SiGeO4 (Cmmm), neutral Ge vacancy, 24-atom cell, from the pure elements; DFT-PBE; E_f 10.3 eV
tetragonal In₂PAs (P4̄m2), neutral indium antisite on the phosphorus site, 32-atom cell, chemical potentials of the pure elements; PET-MAD-S 1.6 (machine-learned potential); E_f 2.4 eV
hexagonal MoTaS₄ (P6̄m2), neutral interstitial copper atom, 24-atom cell, chemical potentials of the pure elements; PET-OMat-S (machine-learned potential) (remark: doubtful: it includes the strain energy of another functional's geometry); E_f 0.1 eV
C49 HfGe₂, neutral germanium monovacancy (8-fold site), hafnium-rich, 30 atoms/cell; DFT-PBEsol; E_f 0.2 eV
hexagonal WMoS₂Se₂ (P6̄m2), neutral tungsten monovacancy, 24-atom cell, chemical potentials of the pure elements; MACE-MPA-0+D3(BJ) (machine-learned potential); E_f 4.5 eV
orthorhombic LiBC₅ (Amm2), neutral carbon monovacancy (site 3 of 3), 28-atom cell, chemical potentials of the pure elements; DFT-PBE; E_f 5.5 eV
trigonal In₃GaTeSe₃ (P3m1), neutral selenium self-interstitial, 32-atom cell, chemical potentials of the pure elements; r²SCAN+D4; E_f 1.6 eV
triclinic In₂Ga₅As₇ (P1), neutral gallium monovacancy (site 3 of 5), 28-atom cell, chemical potentials of the pure elements; DFT-PBE (remark: doubtful); E_f 3.2 eV
rhombohedral InAl₄P₃As₂ (R3m), neutral arsenic antisite on the phosphorus site (next to 4 Al), 40-atom cell, chemical potentials of the pure elements; DFT-PBE (remark: doubtful); E_f 0.2 eV
cubic PdSe₂ (Pa3̄), neutral palladium antisite on the selenium site, palladium-rich, 24 atoms/cell; PET-MAD-S 1.6 (machine-learned potential); E_f 0.5 eV
cubic YB₆ (Pm3̄m), neutral interstitial nitrogen atom, yttrium-rich, 28 atoms/cell; revTPSS (remark: doubtful: it includes the strain energy of another functional's geometry); E_f 1.4 eV
monoclinic TiTaNbC₃ (Cm), neutral niobium monovacancy, +0.75% biaxial (101̄0) strain, 24-atom supercell, elemental reference states; DFT-PBE (remark: doubtful: it includes the strain energy of another functional's geometry); E_f 5.3 eV
tetragonal ZrMo₂ (I4₁/amd), neutral molybdenum monovacancy, 24-atom supercell at -0.8% equibiaxial strain parallel to (001), Mo-rich growth conditions; DFT-PBEsol; E_f 3.3 eV
LiNbO3-type LiTaO₃, neutral oxygen monovacancy, 40-atom cell, chemical potentials of the pure elements; MACE-MPA-0+D3(BJ) (machine-learned potential); E_f 6.6 eV
monoclinic Ga₃P₂As (Cm), neutral interstitial lithium atom, 36-atom cell, chemical potentials of the pure elements; DFT-r2SCAN; E_f 0.7 eV
hexagonal YAuO₂ (P6₃/mmc), neutral oxygen monovacancy, -1.5% biaxial (0001) strain, 32-atom supercell, elemental reference states; SevenNet-0 (machine-learned potential); E_f 3.9 eV
trigonal GeSi₁₄C (P3m1), neutral silicon monovacancy (site 2 of 14), 48-atom cell, chemical potentials of the pure elements; DFT (LDA) (remark: doubtful: it includes the strain energy of another functional's geometry); E_f 3.1 eV
rock-salt LiCl (Fm-3m), neutral Cl vacancy, 54-atom cell, Li-rich; DFT-PBEsol (remark: doubtful: it includes the strain energy of another functional's geometry); E_f 0.9 eV
tetragonal Hf₂CN (P4/mmm), neutral hafnium monovacancy (next to 2 C and 4 N), 32-atom cell, chemical potentials of the pure elements; PET-OMAD-S (machine-learned potential); E_f 4.7 eV
orthorhombic PtPd₅Si₃ (Amm2), neutral palladium monovacancy (site 1 of 3), 36-atom cell, chemical potentials of the pure elements; DFT-r2SCAN; E_f 1.5 eV
LiMg6MnO8 (P4/mmm), neutral O vacancy (next to 2 Li and 4 Mg), 32-atom cell, from the pure elements; DFT-PBEsol; E_f 6.0 eV
orthorhombic HfSiO₄ (Cmmm), neutral silicon monovacancy, 24-atom cell, chemical potentials of the pure elements; WC (remark: doubtful: it includes the strain energy of another functional's geometry); E_f 12.1 eV
rhombohedral B₂CSe (R3m), neutral boron antisite on the carbon site, 28-atom cell, chemical potentials of the pure elements; DFT-PBE; E_f 1.1 eV
triclinic In₂Ga₃AlP₆ (P1), neutral indium monovacancy (site 2 of 2), 24-atom cell, chemical potentials of the pure elements; revTPSS (remark: doubtful: it includes the strain energy of another functional's geometry); E_f 3.8 eV